We ran LAK on r2SCAN geometries on an O atom (bonded to 1 In, 1 Ga and 1 Zn; 3.80 Å from the defect) at an O vacancy holding two H (charge +2; as one H on metal and a hydroxyl; the missing O was bonded to 1 In and 3 Zn; nearest metals Zn at 1.9 Å, In at 1.9 Å, Zn at 2.0 Å, Zn at 3.1 Å and Zn at 3.2 Å) in low-density amorphous InGaZnO4 (4.75 g/cm³) (remark: such values missed their lab check; a learned potential made the glass) and found that its ¹⁷O NMR quadrupolar coupling parameter C_Q is 3.94 MHz.

We ran r2SCAN ΔSCF on r2SCAN+rVV10 geometries on a C atom (in C4H11OSi; bonded to 3 H and C) of the adsorbed product of the step O-H* + SiMe3(OEt) → O-SiMe2(OEt)* + CH4 on (101) surface of α-cristobalite SiO2 with a single-silanol density of 4.9 nm⁻² (coverage 0.61 per nm²) (remark: not checked against measurements; the product may have lower forms) and found that its core-level C 1s binding-energy shift (relative to C bonded to 3 H and C in gaseous SiMe3(OEt)) is 0.22 eV, its initial-state part of the C 1s shift (relative to C bonded to 3 H and C in gaseous SiMe3(OEt)) is 0.92 eV and its final-state (screening) part of the C 1s shift (relative to C bonded to 3 H and C in gaseous SiMe3(OEt)) is -0.70 eV.

We ran r2SCAN+rVV10 on adsorbed HF on clean TiC(100) (coverage 0.82 per nm², intact) (remark: at best metastable, as a reacted form is lower in r2SCAN+rVV10) and found that its Bader net charge on the adsorbed molecule or its fragments is -0.12 e and its ΔΦ_ads is 0.22 eV.

We ran rev-vdW-DF2 on 5L-WSe2 (AbA BcB CaC AbA BcB) (sites lettered from the bottom, anions in capitals) (remark: not checked against measurements) and found that its V_2 − V_1 (mean electrostatic potential at each layer's atoms, layers numbered from the bottom) is -42.6 mV, its V_3 − V_2 (mean electrostatic potential at each layer's atoms, layers numbered from the bottom) is -53.2 mV, its V_4 − V_3 (mean electrostatic potential at each layer's atoms, layers numbered from the bottom) is -53.4 mV and its V_5 − V_4 (mean electrostatic potential at each layer's atoms, layers numbered from the bottom) is -62.0 mV.

We ran r2SCAN+rVV10 on a rearranged configuration of F-bearing a-HfO2 after HF adsorption at 1.7 molecules/nm² (1.20 nm² cell) (remark: a rebuilt layer, which a real surface needn't reach; from a provisional projection; one patch of a glass that a learned potential made) and found that its ⟨ICOHP⟩ of F–Hf bonds for an added F atom bound to 2 Hf with at least one of them over 0.6 Å higher than itself is -4.03 eV and its mean ICOBI bond order of F–Hf bonds for an added F atom bound to 2 Hf with at least one of them over 0.6 Å higher than itself is 0.41.

We ran r2SCAN on HSE06 geometries on the Mg–H complex (Mg_Al–H_i) in sapphire (Al2O3) (charge +1, spin 1/2, about C1 symmetry, nucleus: Al with 6 O at 1.85 to 1.95 Å, 1.92 Å from the atom with the most spin) (remark: this charge is never the stable one) and found that its ²⁷Al quadrupolar coupling constant is 3.34 MHz and its N↑ − N↓ in the atom's Voronoi cell is -0.005 electrons.

When the loss of one H atom from adsorbed CCHCHCHCC to the Ru(10-15) surface, leaving CCHCCHCC* and H* is calculated with harmonic transition-state theory on rev-vdW-DF2 (remark: this method missed its lab check on barriers; the barrier may be far too high, as the path may not begin at the reactant's lowest pose), the log10(k_1/s⁻¹), forward step, T = 200 °C is -0.7, the log10(k_1/s⁻¹), forward step, T = 300 °C is 1.8, the log10(k_1/s⁻¹), forward step, T = 400 °C is 3.5 and the log10 of the reverse rate constant in s⁻¹ at 300 °C, per site at unit coverages is 4.6.

When one CH4 molecule in hydrogenated a-SiCN containing 21 atom % H (Si46N32C26H28 supercell) (at one cell's bottleneck, in a ring of 11 Si, 5 C and 6 N atoms, centred 1.82 Å from the nearest atom of the undisturbed glass, closest contact H to H 1.73 Å, at the transition state) is calculated with r2SCAN+rVV10 (remark: the glass is a bond-switching model; for the intact gas, which may also react with the glass), the 7th highest harmonic frequency of the guest (host atoms fixed) is 1340 cm^-1, the 8th highest harmonic frequency of the guest (host atoms fixed) is 1340 cm^-1, the 9th highest harmonic frequency of the guest (host atoms fixed) is 1330 cm^-1, the 10th highest harmonic frequency of the guest (host atoms fixed) is 590 cm^-1, the 11th highest harmonic frequency of the guest (host atoms fixed) is 400 cm^-1 and the 12th highest harmonic frequency of the guest (host atoms fixed) is 340 cm^-1.

We ran HSE06-D3(BJ)//r2SCAN+rVV10 on the reaction N-H* + Hf(MeCp)2Me(OMe) → N-Hf(MeCp)2Me* + MeOH (Hf(MeCp)2Me(OMe) = methoxo(methyl)bis(methylcyclopentadienyl)hafnium) at a full inhibitor layer of acetic acid (bound by AcOH + NH2* → C2H3O2* + NH3; 4.3 per nm²), less one molecule per cell, on a-Si3N4 with an areal density of 4.3 per nm² for NH2 and 4.3 per nm² for NH (1.16 nm² cell) (remark: not checked against measurements; a spectator ligand has slipped on or left its metal; its edge-sharing tetrahedra may be unusually reactive; one patch of a glass that a learned potential made; the slab has a lower form) and found that its apparent activation energy relative to the separated reactants is 1.38 eV, its barrier height measured from the adsorbed state is 2.49 eV, its ΔE_TS, inhibited minus uninhibited surface, each at its best site is 1.62 eV, its E(adsorbed products) − E(separated reactants) is 1.02 eV and its overall reaction energy, separated reactants to separated products is 1.38 eV.

When the band of the Si-O stretch of OH bonded to Si (one mode per cell) at the reacting site after the step O-H* + Hf(NEtMe)4 → O-Hf(NEtMe)3* + HNEtMe on silicon (100)-(2×1) surface with one OH group and one hydrogen atom per dimer and the groups lined up on one side of the row (1.2 nm² cell) is calculated with rev-vdW-DF2 (remark: not checked against measurements; the product may have lower forms), the infrared intensity per cell for polarization perpendicular to the surface is 12 km/mol.

When an interstitial O2 in amorphous InGaZnO_x (In:Ga:Zn = 3:2:1) (at a site beside a void where it rests at charge 0 as a triplet O2 molecule, with O bonded to no metal, and O bonded to no metal) is calculated with HSE06 (remark: a learned potential made the glass; not checked against measurements, and a related check on crystals missed; one site in one model; includes a lasting rearrangement of the glass), the (-2/0) defect level below the bottom of the conduction band is 0.03 eV and the (-2/-1) defect level below the bottom of the conduction band is 0.29 eV.

We ran PBEsol + a Boltzmann size-effect model on tetragonal In [I4/mmm] (averaged over orientations, single crystal with fully diffuse surfaces) and found that its thin-film resistivity at 295 K and 5 nm thickness is 13.9 μΩ·cm, its thin-film resistivity at 295 K and 10 nm thickness is 10.5 μΩ·cm, its thin-film resistivity at 295 K and 20 nm thickness is 8.73 μΩ·cm and its thin-film resistivity at 295 K and 50 nm thickness is 7.66 μΩ·cm.

We ran scalar-relativistic Hartree-Fock on a two-atom system of uncharged Kr and Mo in free space (lowest electronic state found, relative to the separate atoms) (remark: not checked against measurements) and found that its interaction potential at an internuclear distance of 1.3 Å is 62.92 eV, its interaction potential at an internuclear distance of 1.4 Å is 43.53 eV, its interaction potential at an internuclear distance of 1.5 Å is 30.54 eV, its interaction potential at an internuclear distance of 1.6 Å is 21.67 eV, its interaction potential at an internuclear distance of 1.8 Å is 11.28 eV and its interaction potential at an internuclear distance of 2 Å is 5.755 eV.

When zinc blende ZnO doped with 16.7% Cd on the cation sites (stress-free, one quasi-random Zn40Cd8O48 cell) is calculated with r²SCAN (remark: not checked against measurements), the ΔE vs. wurtzite (B4) is 18.8 meV per formula unit.

When Zn at the Σ13 (510)[001] symmetric tilt grain boundary in bcc Mo (one solute atom per 0.76 nm²) is calculated with r²SCAN (remark: this method missed its lab check), the segregation energy at the most stable site, relative to a substitutional site in bulk Mo (negative = favorable segregation) is -0.65 eV.

We ran optB88-vdW//rev-vdW-DF2 on the reaction of adsorbed cyclo[C(CHCH2)CHCHCHCH] with adsorbed O to adsorbed cyclo[C(CHCH)CHCHCHCH] and OH on Rh(111) (remark: the same calculation in rev-vdW-DF2 missed its lab check) and found that its reaction barrier referenced to the separately adsorbed reactants is 1.61 eV.

When the gas-phase dissociation MoCl4(PMe3)⁻ → MoCl4⁻ + PMe3 is calculated with ωB97M-V//ωB97X-D3(BJ) (remark: not checked against measurements; far from the other functionals), the D(0 K) is 1.34 eV.

When a Zn atom (bonded to 4 O; 2.50 Å from the defect) at interstitial H (charge -1; as a hydroxyl; nearest metals Ga at 2.4 Å, Zn at 2.5 Å, Zn at 2.5 Å, Zn at 2.7 Å and Ga at 2.7 Å) in amorphous InGaZnO_x (In/Ga/Zn molar ratio 1/3/2) is calculated with LAK on r2SCAN geometries (remark: such values missed their lab check; a learned potential made the glass; metals trap two of the electrons, and in HSE06 such forms are almost never as stable as charge +1; includes a lasting rearrangement of the glass), the zinc-67 quadrupolar coupling C_Q is -18.5 MHz.

We ran PBEsol on rescaled r2SCAN geometries on a free-standing 0.44 nm thick (100) film of CoSi [P213] (8 atomic layers, both faces Co/Si-terminated and cut 1.32 Å above the next Co/Si layer) (remark: functionals differ widely on its moments) and found that its density of states at the Fermi level is 0.889 states/(eV atom).

When a parallel bilayer of MoSi2N4 sliding from AbBcBbA BcCaCcB to AbBcBbA CaAbAaC stacking (sites lettered from the bottom, anions in capitals) is calculated with optB86b-vdW (remark: not checked against measurements; sensitive to the choice of valence shells), the Frenkel-Kontorova shear soliton energy is 1.527 eV/nm, the Frenkel-Kontorova tensile soliton energy is 2.561 eV/nm and the tensile domain wall width (Frenkel-Kontorova model) is 12.20 nm.

We ran r2SCAN with HSE06 band edges on the H interstitial (H_i) in C-type Dy2O3 (in the growth that favours it most, with chemical potentials relative to the elements of -0.71 eV for H) (remark: a lower state may be missing; the guest's 4f shell is frozen; not checked against measurements) and found that its formation energy at the VBM for charge state +1 is -1.96 eV, its formation energy at the VBM for charge state -1 is 4.76 eV and its formation energy ΔE_f with the Fermi level at the center of the bandgap is 0.77 eV.

We ran r2SCAN+rVV10 on one Ne atom in a-Si:H with 10 at.% H (H12Si108 model) (at one cell's bottleneck, in a ring of 11 Si atoms, centred 1.47 Å from the nearest atom of the undisturbed glass, closest contact Ne to H 2.11 Å, at the transition state) (remark: a learned potential made the glass; the top is approximate, as no saddle converged) and found that its highest harmonic normal-mode frequency of the gas species with the glass network fixed is 340 cm^-1 and its harmonic vibrational frequency of the guest's 2nd highest mode with the glass atoms frozen is 150 cm^-1.

When a rutile TiO2 supercell (8 formula units) with 1 Ga and 1 V substituting for Ti atoms (lowest arrangement found, stress-free, space group P1) is calculated with r2SCAN+rVV10 (remark: not checked against measurements), the effective coordination number (ECoN) of V is 4.3, the maximum displacement d_max of V from its ideal site is 0.28 Å, the average Ga bond length is 1.977 Å, the smallest nearest-neighbor distance around Ga is 1.951 Å, the effective coordination number (ECoN) of Ga is 6 and the maximum displacement d_max of Ga from its ideal site is 0.03 Å.

When the etch step *OH + *OH → *O + H2O(g) (H2O forming from OH and a neighbouring OH; once the site has reacted with 2 HF) on bare anatase TiO2(101) (1.16 nm² cell) is calculated with rev-vdW-DF2//r2SCAN+rVV10 (remark: not checked against measurements; a better way to the gas may need less), the E_des of the gaseous product is 0.67 eV.